Calculated properties

Crystal; Symmetry; Theory; Bulk modulus B0 [GPa]
trigonal GeSb4Te4; P-3m1, #164; r2SCAN+rVV10; 37
La2MgO4; Cmce; r²SCAN; 129
Rh3Sn; Pm-3m; r²SCAN; 223
tetragonal Hf2IrGe2; P4/mbm, #127; r²SCAN; 180
orthorhombic La2Ni3Zn; Fmmm, #69; r²SCAN; 82
trigonal Sc2ZrN3; P-3m1, #164; r²SCAN; 229
tetragonal TaNb2Mo; I4/mmm, #139; r²SCAN; 201
tetragonal Y2Ni3IrGa4; P-4m2, #115; r²SCAN; 131